First-principles data

* amorphous In-Ga-Zn oxide (In:Ga:Zn = 3:1:1), Zn atom (neighbours O at 1.94, 1.99 and 2.00 Å; H at 1.74 Å; nearest metal In at 2.85 Å; 1.74 Å from the defect) at an O vacancy holding one H (charge 0; as H on metal; the missing O was bonded to 2 In and 1 Zn; nearest metals In at 1.9 Å, Zn at 2.0 Å, In at 2.5 Å, Ga at 3.3 Å and In at 3.5 Å): DFT (r2SCAN) (remark: a learned potential made the glass; it may ionize in a larger cell; this form is never the stable one in HSE06) site-projected s spin magnetisation (PAW sphere) -0.001 electrons, p-orbital spin population in the atom's PAW sphere 0.007 electrons, local d spin magnetization in the PAW sphere 0.014 electrons
* HfO2 in the orthorhombic Pbcn structure with 6.25% Sr and 12.5% Nb substitution on the cation sublattice, cell and ions relaxed to zero stress, single Hf26Nb4Sr2O64 SQS cell: r2SCAN+rVV10 (remark: not checked against measurements) shortest lattice parameter of the pseudocubic cell 4.952 Å, middle pseudocubic lattice parameter 5.186 Å, length of the longest pseudocubic cell edge 5.622 Å
* (0001)-oriented β-Si3N4 with surface concentrations of 6.0 × 10¹⁴ OH/cm² and 6.0 × 10¹⁴ NH/cm², surface O atom (bonded to H and Si, and to Mg of the adsorbate; donating an H bond to N; level with the adsorbate-free surface's top heavy atom) beside intact adsorbed MgCp2, 0.67 nm⁻² coverage: r2SCAN on r2SCAN+rVV10 geometries (remark: the surface is metastable, as it has a lower form) Bader atomic charge q(O) in the electronic ground state -1.55 e, O Bader charge (core-hole state, incl. hole charge) -0.94 e
* θ-Al2O3, N_O–H_i complex, most stable configuration of each charge state: DFT (r2SCAN) (remark: the pair may not be bound; its two charges lie on unlike sites or axes; not checked against measurements) (-2/0) CTL above the VBM 4.94 eV, pressure derivative of the (0/-2) level position above the valence-band maximum 20 meV/GPa, ∂(E_CBM − ε(0/-2))/∂P 25 meV/GPa